Calculated properties

amorphous Ga78Sn22 oxide was studied in r²SCAN+rVV10 (remark: a learned potential made the glass; this method failed its lab check; its conductivities tend to be low), where its Allen-Feldman thermal conductivity at 300 K equals 0.865 W/(m K) and its thermal diffusivity at 300 K equals 0.339 mm²/s. amorphous Ga29In29Si29Zn13 oxide was studied in r²SCAN+rVV10 (remark: a learned potential made the glass; this method failed its lab check; its conductivities tend to be low), where its Allen-Feldman thermal conductivity at 300 K equals 0.687 W/(m K) and its thermal diffusivity at 300 K equals 0.294 mm²/s. glassy GeSbTe (atomic ratio Ge:Sb:Te = 16:48:36) was studied in r²SCAN+rVV10 (remark: a learned potential made the glass; this method failed its lab check; its conductivities tend to be low), where its Allen-Feldman thermal conductivity at 300 K equals 0.146 W/(m K) and its thermal diffusivity at 300 K equals 0.120 mm²/s. Within r²SCAN+rVV10, amorphous Zn65In35 oxide (remark: a learned potential made the glass; this method failed its lab check; its conductivities tend to be low) is found to have a Allen-Feldman thermal conductivity at 300 K of 0.795 W/(m K) and a thermal diffusivity at 300 K of 0.298 mm²/s. glassy Si–Al–O–N (27.2 at.% Si, 10 at.% Al, 49.6 at.% O and 13.2 at.% N) was studied in r²SCAN+rVV10 (remark: a learned potential made the glass; this method failed its lab check; its conductivities tend to be low), where its Allen-Feldman thermal conductivity at 300 K equals 1.05 W/(m K) and its thermal diffusivity at 300 K equals 0.542 mm²/s. Within r²SCAN+rVV10, glassy Hf–Lu–Ta–La–O (22.9 at.% Hf, 6.2 at.% Lu, 3.1 at.% Ta, 2.1 at.% La and 65.8 at.% O) (remark: a learned potential made the glass; this method failed its lab check; its conductivities tend to be low) is found to have a Allen-Feldman thermal conductivity at 300 K of 0.809 W/(m K) and a thermal diffusivity at 300 K of 0.326 mm²/s. glassy GaTeSe (atomic ratio Ga:Te:Se = 28:66:6) was studied in r²SCAN+rVV10 (remark: a learned potential made the glass; this method failed its lab check; its conductivities tend to be low), where its Allen-Feldman thermal conductivity at 300 K equals 0.132 W/(m K) and its thermal diffusivity at 300 K equals 0.110 mm²/s. Within r²SCAN+rVV10, glassy SbTeSe (atomic ratio Sb:Te:Se = 11:59:30) (remark: a learned potential made the glass; this method failed its lab check; its conductivities tend to be low) is found to have a Allen-Feldman thermal conductivity at 300 K of 0.148 W/(m K) and a thermal diffusivity at 300 K of 0.124 mm²/s. Within r²SCAN+rVV10, glassy Zr–La–Ba–Ge–O (15 at.% Zr, 14.3 at.% La, 5.6 at.% Ba, 2.6 at.% Ge and 62.4 at.% O) (remark: a learned potential made the glass; this method failed its lab check; its conductivities tend to be low) is found to have a Allen-Feldman thermal conductivity at 300 K of 0.690 W/(m K) and a thermal diffusivity at 300 K of 0.323 mm²/s. glassy GeSbTe (atomic ratio Ge:Sb:Te = 23:47:30) was studied in r²SCAN+rVV10 (remark: a learned potential made the glass; this method failed its lab check; its conductivities tend to be low), where its Allen-Feldman thermal conductivity at 300 K equals 0.159 W/(m K) and its thermal diffusivity at 300 K equals 0.126 mm²/s. glassy Na–O–Si (22.6 at.% Na, 55.4 at.% O and 22 at.% Si) was studied in r²SCAN+rVV10 (remark: a learned potential made the glass; this method failed its lab check; its conductivities tend to be low), where its Allen-Feldman thermal conductivity at 300 K equals 0.725 W/(m K) and its thermal diffusivity at 300 K equals 0.355 mm²/s. glassy GeTeSe (atomic ratio Ge:Te:Se = 17:35:48) was studied in r²SCAN+rVV10 (remark: a learned potential made the glass; this method failed its lab check; its conductivities tend to be low), where its Allen-Feldman thermal conductivity at 300 K equals 0.128 W/(m K) and its thermal diffusivity at 300 K equals 0.106 mm²/s. glassy La–Bi–Hf–O (19.6 at.% La, 15.3 at.% Bi, 4.3 at.% Hf and 60.9 at.% O) was studied in r²SCAN+rVV10 (remark: a learned potential made the glass; this method failed its lab check; its conductivities tend to be low), where its Allen-Feldman thermal conductivity at 300 K equals 0.610 W/(m K) and its thermal diffusivity at 300 K equals 0.299 mm²/s. amorphous Nb47Ti38Si15 oxide was studied in r²SCAN+rVV10 (remark: a learned potential made the glass; this method failed its lab check; its conductivities tend to be low), where its Allen-Feldman thermal conductivity at 300 K equals 0.843 W/(m K) and its thermal diffusivity at 300 K equals 0.387 mm²/s. glassy Hf–Mg–La–O (28.1 at.% Hf, 5.7 at.% Mg, 1.8 at.% La and 64.5 at.% O) was studied in r²SCAN+rVV10 (remark: a learned potential made the glass; this method failed its lab check; its conductivities tend to be low), where its Allen-Feldman thermal conductivity at 300 K equals 0.829 W/(m K) and its thermal diffusivity at 300 K equals 0.326 mm²/s. Within r²SCAN+rVV10, amorphous In61Zn39 oxide (remark: a learned potential made the glass; this method failed its lab check; its conductivities tend to be low) is found to have a Allen-Feldman thermal conductivity at 300 K of 0.788 W/(m K) and a thermal diffusivity at 300 K of 0.306 mm²/s. Within r²SCAN+rVV10, glassy SiSbTeS (atomic ratio Si:Sb:Te:S = 23:5:10:62) (remark: a learned potential made the glass; this method failed its lab check; its conductivities tend to be low) is found to have a Allen-Feldman thermal conductivity at 300 K of 0.168 W/(m K) and a thermal diffusivity at 300 K of 0.137 mm²/s. Within r²SCAN+rVV10, glassy SiB:H (6 at.% Si, 60 at.% B and 34 at.% H, 1.976 g/cc) (remark: a learned potential made the glass; this method failed its lab check; its conductivities tend to be low) is found to have a Allen-Feldman thermal conductivity at 300 K of 0.769 W/(m K) and a thermal diffusivity at 300 K of 0.330 mm²/s. Within r²SCAN+rVV10, glassy Si–Al–Ba–O–N (34.3 at.% Si, 4.2 at.% Al, 3.3 at.% Ba, 18 at.% O and 40.1 at.% N) (remark: a learned potential made the glass; this method failed its lab check; its conductivities tend to be low) is found to have a Allen-Feldman thermal conductivity at 300 K of 1.07 W/(m K) and a thermal diffusivity at 300 K of 0.543 mm²/s. Within r²SCAN+rVV10, glassy SbTeS (atomic ratio Sb:Te:S = 15:65:20) (remark: a learned potential made the glass; this method failed its lab check; its conductivities tend to be low) is found to have a Allen-Feldman thermal conductivity at 300 K of 0.147 W/(m K) and a thermal diffusivity at 300 K of 0.123 mm²/s. Within r²SCAN+rVV10, amorphous C59H20Si11O10 at 2.711 g/cm³ (remark: a learned potential made the glass; the glass is under strong stress; this method failed its lab check; its conductivities tend to be low) is found to have a Allen-Feldman thermal conductivity at 300 K of 1.31 W/(m K) and a thermal diffusivity at 300 K of 0.629 mm²/s. glassy SiN:H (55 at.% Si, 8 at.% N and 37 at.% H, 1.890 g/cc) was studied in r²SCAN+rVV10 (remark: a learned potential made the glass; this method failed its lab check; its conductivities tend to be low), where its Allen-Feldman thermal conductivity at 300 K equals 0.474 W/(m K) and its thermal diffusivity at 300 K equals 0.281 mm²/s. glassy Si–Zr–O (26.7 at.% Si, 6.7 at.% Zr and 66.7 at.% O) was studied in r²SCAN+rVV10 (remark: a learned potential made the glass; the cells have voids; this method failed its lab check; its conductivities tend to be low), where its Allen-Feldman thermal conductivity at 300 K equals 0.777 W/(m K) and its thermal diffusivity at 300 K equals 0.449 mm²/s. amorphous B60C17N15H8 at 2.468 g/cm³ was studied in r²SCAN+rVV10 (remark: a learned potential made the glass; this method failed its lab check; its conductivities tend to be low), where its Allen-Feldman thermal conductivity at 300 K equals 1.71 W/(m K) and its thermal diffusivity at 300 K equals 0.708 mm²/s.